First-principles data

Formula & Space group & Method & Index of refraction & Optical birefringence \\
\hline
ordered Mg₀.₅Cd₀.₅Te & P-4m2, no. 115 & r²SCAN, of the electrons alone, at long wavelengths & 2.459 & 0.013 \\
Ag₄Hg₃Sn₂Se₉ (silver mercury tin selenide) & P1, no. 1 & r²SCAN, of the electrons alone, at long wavelengths & 3.087 & 0.205 \\
calcite-type gallium orthoborate & R-3c, no. 167 & HSE06, of the electrons alone, at long wavelengths & 1.832 & 0.088 \\
magnesium zirconium trioxide (MgZrO₃) & R3c, no. 161 & HSE06, of the electrons alone, at long wavelengths & 1.952 & 0.031 \\
BiTa₃O₉ (bismuth tantalum oxide) & P2₁/m, no. 11 & r²SCAN, of the electrons alone, at long wavelengths & 2.347 & 0.149 \\
Ca₇MgPt₂₄O₄₈ (calcium magnesium platinum oxide) & Cmmm, no. 65 & r²SCAN, of the electrons alone, at long wavelengths & 3.300 & 0.753 \\